Simulation summary

BiCsLi4RbSb in Pmm2, no. 25 by DFT (PBEsol) -> volume 30.7 Å³/atom
Rh2Ta in Cmmm, no. 65, +0.8% (001) biaxial strain by DFT (r2SCAN) -> volume 15.0 Å³/atom
CdIn6Y3Zn2 in C2/m, no. 12, uniaxial strain ∥ [010]: -1% by DFT (PBEsol) -> volume 22.1 Å³/atom
Te6TiZr2 in R-3, no. 148 by rVV10 -> volume 30.3 Å³/atom